Calculated properties

amorphous In-Ga oxide (In:Ga = 1:2), Ga atom (bonded to 4 O; 3.44 Å from the defect) at an O vacancy holding one H (charge -1; as H on metal; the missing O was bonded to 2 In and 1 Ga; nearest metals In at 1.6 Å, Ga at 1.8 Å, In at 2.5 Å, Ga at 3.1 Å and Ga at 3.3 Å)
functional: LAK on r2SCAN geometries
remark: such values missed their lab check; a learned potential made the glass; metals trap two of the electrons, and in HSE06 such forms are almost never as stable as charge +1
C_Q(⁷¹Ga): 17.2 MHz

amorphous ternary oxide containing indium and gallium in a mole ratio of 1 to 1, Ga atom (bonded to 4 O at 1.84 to 1.92 Å), quenched sample no. 6, free of defects
functional: r2SCAN
remark: such values missed their lab check; a learned potential made the glass
C_Q(⁷¹Ga): -13.4 MHz
electric field gradient asymmetry parameter: 0.82

a 4-layer stack of H-MoTe2 in AbA BcB CaC BcB stacking, sites lettered from the bottom, anions in capitals
functional: optB86b-vdW
remark: not checked against measurements; sensitive to the choice of valence shells
per-interface interlayer cohesive energy: 24.89 meV/Å^2

chlorine incorporated in place of oxygen in an amorphous Ga-Zn-O network (Ga-to-Zn ratio of 1 to 2)
functional: HSE06
remark: a learned potential made the glass; not checked against measurements
standard deviation over sites of the Fermi level, counted upwards from the conduction band minimum, at which the ion takes two electrons and parts into a neutral O vacancy and a distant ion (charge +1): 0.21 eV

gas-phase oxidative addition CuCp + SiH2Cl2 → CuH(SiHCl2)Cp
functional: PW6B95-D3(BJ)//ωB97X-D3(BJ)
remark: the same calculation in ωB97M-V missed its lab check on activation energies; part of the path wasn't followed, so the barrier may be higher
enthalpy of the triplet-path transition state relative to the isolated reactants at 298 K: 157.1 kJ mol⁻¹

a-ZrO2-coated a-Al2O3, O atom (bonded to 3 Al at 1.80 to 1.85 Å; 4.0 Å from the defect's centre; 2.8 Å into the amorphous Al2O3 from the interface) at an O vacancy (charge +2; 0.5 Å into the amorphous Al2O3 from the interface) in a stack
functional: r2SCAN ΔSCF on HSE06 geometries
remark: atoms' shifts narrowly missed their lab check; one small model of the interface; includes a wider rearrangement of the stack; not converged with the cell's size
O 1s BE shift vs. the same atom without the defect: 0.62 eV

am-Ga2O3, O atom (bonded to 3 Ga; 3.06 Å from the defect) at an O vacancy (charge 0; the missing O was bonded to 3 Ga; nearest metals Ga at 1.4 Å, Ga at 1.7 Å, Ga at 2.3 Å, Ga at 3.3 Å and Ga at 3.4 Å)
functional: r2SCAN
remark: such values missed their lab check; a learned potential made the glass; includes a lasting rearrangement of the glass
oxygen-17 quadrupolar coupling C_Q: 5.00 MHz
electric field gradient asymmetry parameter: 0.40

bare rutile TiO2 (110) slab, recoil ejection of Ti from the surface, T = 0 K, cell area A = 1.15 nm², E_recoil = 27.24 eV, outward and ⊥ surface, Ti bound to 5 substrate O atoms, height −1.44 Å relative to the topmost atom, single trajectory
functional: r2SCAN molecular dynamics
potential energy gain after 5.21 fs: 1.69 eV
potential energy gain after 10.64 fs: 4.17 eV
potential energy gain after 15.49 fs: 7.04 eV
potential energy gain after 22.06 fs: 10.71 eV
potential energy gain after 28.35 fs: 13.42 eV
potential energy gain after 36.95 fs: 16.16 eV

fluorinated rutile SnO2(110) slab with 9.3 surface F per nm², reaction SnH4* → Sn vacancy + SnH4(g) at a top Sn atom (originally bonded to 5 O and 1 F), cell area 1.29 nm²
functional: HSE06-D3(BJ)//r2SCAN+rVV10
remark: not checked against measurements; a state may be metastable; sensitive to the slab's thickness; the last uptake includes an O atom's return to its site
E_des of the etch product: 1.10 eV

manganese at a Σ3 (112)[1-10] symmetrical tilt grain boundary in face-centered cubic rhodium, taking the place of rhodium atoms, 5.65 solute atoms per square nanometre
functional: PBEsol + Landauer transport
remark: the same calculation in r2SCAN missed its lab check on pure metals' clean boundaries; the solute hardly binds there; the solute's site lies off the boundary plane; what a magnetic solute adds depends strongly on the functional; may not be converged
solute contribution to the specific grain boundary resistance: 0.157 fΩ m²
area-specific resistance: 0.543 fΩ m²
mean electron reflectance: 55.5 %
area-normalized Landauer conductance: 1.023 ×10¹⁵ S/m²

4H-SiC, complex of vanadium on the Si site and a C monovacancy, 4H polytype, charge -2, spin 1/2, on the hexagonal site of C and the quasi-cubic site of Si, about Cs symmetry, nucleus: C with 3 Si at 1.84 to 1.85 Å and 1 V at 2.12 Å, 2.12 Å from the atom with the most spin, mean of 2 alike
functional: r2SCAN on HSE06 geometries
remark: in a test radical the isotropic part was over 25% off the all-electron value
A_iso(¹³C): -8.44 MHz
dipolar part of the ¹³C hyperfine interaction, (A∥ − A_iso)/2: 1.20 MHz

wet-etch step in which HF2⁻(aq) cleaves the Zn-O bond of Zn(OH)(H2O)2-OZn(OH)(H2O)2 (a cluster standing in for IGZO, ITO or another oxide of In, Ga, Zn or Sn), explicit solvation by 3 further H2O, 1 mol dm⁻³ etchant, mechanism in which the metal first coordinates the new ligand
functional: r2SCAN-D4/SMD//B3LYP-D4
remark: this method missed its lab check; includes the metal's uptake of water; the metal may hold too few waters; forms with a further bridge, which can be much lower, were left out
G_rel of the 1st intermediate (intact bond, new metal-bound group other than H2O, T = 25 °C, referenced to separated reactants): -46.6 kJ mol⁻¹
G_rel(TS2) at 25 °C (Zn–F bond making, isolated reactants = 0): -20.7 kJ mol⁻¹
relative Gibbs energy ΔG of INT2 (bond uncleaved, incoming non-water group bound to the metal, 25 °C, separated reactants as zero): -41.7 kJ mol⁻¹
Gibbs energy of the third transition state relative to the separated reactants (Zn-O forms and Zn-O breaks, 25 °C): -2.4 kJ/mol